crystal & space group & case & theory & ΔE_ads of CO at the RPA level [eV] \\
\hline
Rh6CaSi3As & P-6m2, #187 & (0001) face, sites: 2 & RPA, on RPBE's structures & -2.16 \\
RhNiLa2 & Amm2, #38 & (0 0 1) face & RPA, on RPBE's structures & -1.45 \\
GaNi2Ge3 & C222_1, #20 & (1 1 0) face & RPA, on RPBE's structures & -1.08 \\
Zr4N5 & C2/m, #12 & (0 0 1) face & RPA, on RPBE's structures & -0.49 \\
AlPdSr & Pbcm, #57 & (1 0 0) face & RPA, on RPBE's structures & -0.84 \\
Co6MgGe6 & P6/mmm, #191 & (10-11) face & RPA, on RPBE's structures & -1.46 \\
DyAuGe & P63mc & (0001) surface & RPA, on RPBE's structures & -2.58 \\
Sn3Nb12Ti & Pmmm, #47 & (0 0 1) face & RPA, on RPBE's structures & -2.75 \\
Pd3Te4 & C2/m & (20-1) surface & RPA, on RPBE's structures & -0.03 \\
RhY2Ge & P2_1/m, #11 & (0 0 1) face & RPA, on RPBE's structures & -1.39 \\
TaHfC2 & R-3m, #166 & (10-14) face, sites: 2 & RPA, on RPBE's structures & -0.54 \\
Ti8ON3 & Cmmm, #65 & (1 0 0) face, sites: 2 & RPA, on RPBE's structures & -2.22 \\
InAg6Sb & Pmm2, #25 & (1 0 0) face & RPA, on RPBE's structures & -0.06 \\
AuCu3-type Pd3Mg & - & (1 1 1) face, sites: 2 & RPA, on RPBE's structures & -1.55 \\
TcRu & P-6m2 & (0001) surface & RPA, on RPBE's structures & -1.37 \\
pyrite-type MgSe2 & Pa-3, #205 & (1 0 0) face, sites: 1 & the study of adsorption in the RPA (on RPBE's orbitals and r2SCAN's structures) & -0.33 \\